DFT results

r2SCAN meta-GGA gives a (0001)-oriented surface of MnCu<sub>2</sub> [P-3m1, no. 164] (thickness t = 18.7 Å) (remark: doubtful) a D(E) averaged from about 0.2 eV below to about 0.2 eV above E<sub>F</sub> of 1.048 states/eV per atom.

DFT (PBE) predicts that a (110)-oriented surface of Ru<sub>3</sub>Ni [Cmc2<sub>1</sub>, no. 36] (thickness t = 9.0 Å) has a D(E) averaged from about 0.2 eV below to about 0.2 eV above E<sub>F</sub> of 1.480 states/eV per atom.